Simulation summary

* Au₂In₃Sb (space group R3m, rhombohedral), substitutional cadmium impurity at the indium site (Cd(In)) (site 1 of 3), sublattice concentration 1/12: SevenNet-l3i5 (machine-learned potential) ΔE_sub -0.04 eV
* 2H-WS₂, substitutional iron impurity at the tungsten site (Fe(W)), sublattice concentration 1/8: GGA-PBE (remark: doubtful: it includes the strain energy of another functional's geometry) ΔE_sub 2.75 eV
* ordered AlP₀.₂As₀.₈ (space group R3m, rhombohedral), substitutional indium impurity at the aluminum site (In(Al)) (site 1 of 5), sublattice concentration 1/15: r²SCAN ΔE_sub 0.62 eV
* ordered K₀.₇₅Li₀.₂₅Ge (space group Pnma, orthorhombic), substitutional strontium impurity at the potassium site (Sr(K)) (16-fold site), sublattice concentration 1/12: MACE-MPA-0 (machine-learned potential) ΔE_sub -0.23 eV